Simulation summary

Calculations on Ru₃ULa₂ in P6₃/mmc with DFT-PBEsol yield a heat of formation of -0.4 eV per atom. Calculations on Ta₂BSe₂ in P3̄m1 with r²SCAN+D4 yield a heat of formation of -0.9 eV per atom. Calculations on AcTlTe₂ in R3m with r²SCAN+rVV10 yield a heat of formation of -1.3 eV per atom. With DFT-r2SCAN, we obtain for Sn₂AgNiLa₂ in P3m1 a heat of formation of -0.6 eV per atom. With DFT-r2SCAN, we obtain for VCdAgO₄ in P1 a heat of formation of -1.7 eV per atom. With DFT-r2SCAN, we obtain for Ga₈Ni₃Mo₂ in I4̄3d a heat of formation of -0.3 eV per atom. With DFT-r2SCAN, we obtain for ordered Ge₀.₅Si₀.₅O₂ in R3̄ a heat of formation of -2.3 eV per atom. Calculations on TlF in Cmcm with r²SCAN+rVV10 yield a heat of formation of -1.8 eV per atom. In experiments on TlF (Pbcm), the formation enthalpy is -324.7 kJ/mol (298 K).